Computed values

α-aluminium oxide, Cr dopant on an Al site, charge -1, spin 2, about C1 symmetry, nucleus: O with 3 Al at 1.81 to 1.93 Å and 1 Cr at 2.17 Å, 2.17 Å from the atom with the most spin by PBEsol on HSE06 geometries -> isotropic ¹⁷O hyperfine coupling a -9.48 MHz, axial ¹⁷O hyperfine coupling b (A∥ = a + 2b) -0.95 MHz, quadrupole coupling eQVzz/h of ¹⁷O 2.36 MHz, net spin on the atom (in its Voronoi cell) 0.050 electrons
m-hafnium dioxide, Pd dopant on a Hf site, charge +2, spin 1, about C1 symmetry, nucleus: O with 3 Hf at 2.06 to 2.12 Å, 4.68 Å from the atom with the most spin by r2SCAN on HSE06 geometries (remark: in a test radical the isotropic part was over 25% off the all-electron value) -> isotropic ¹⁷O hyperfine coupling a -9.01 MHz, axial ¹⁷O hyperfine coupling b (A∥ = a + 2b) -9.25 MHz